First-principles data

## CoMn2O4 [I41/amd]
r2SCAN results
formation energy: -1.85 eV per atom

## NbCoB2 [Pnma], (110) surface
r2SCAN results
work function: 4.32 eV

## hexagonal Ti4AlC3 [#194]
r2SCAN results
surface energy of the lowest termination of the easiest face at the C-rich limit: 1.50 J/m²
work function of the lowest termination of the easiest face at the C-rich limit: 4.30 eV

## tetragonal PbMg7Hg4Zn4S16 [#82]
evGW0 results
theoretical band gap: 1.96 eV

## cuprokalininite (copper thiochromite)
r2SCAN results
shear modulus: 42 GPa
Young's modulus: 111 GPa

## orthorhombic Zn2BeO3 [#36]
r2SCAN results
bulk modulus: 172 GPa

## monoclinic Ga2Se5 [#12]
r2SCAN+rVV10 results
barrier to sliding: 1.47 meV/Å²
barrier to sliding, at the harder gap if there are two: 1.47 meV/Å²

## hexagonal Er2Zr3Sn4 [#193]
r2SCAN results
density: 8.39 g/cm³
energy above competing phases: 116 meV/atom
states at Fermi level: 0.91 per eV per atom

## cubic Co2VAl [#225]
r2SCAN results
energy of the cheapest swap of two unlike atoms: 1.02 eV

## Sr5Ga6O14 [Cmc21], (001) surface
r2SCAN results
surface energy: 1.16 J/m²

## (10-14) rhombohedral CaScTi(PO4)3 surface [#161]
r2SCAN+U results
surface energy: 0.73 J/m²

## (110) chalcopyrite MgSnP2 surface, sites: 2
the study of adsorption in the RPA (on RPBE's orbitals and r2SCAN's structures) results
adsorption energy of CO in the RPA: -0.14 eV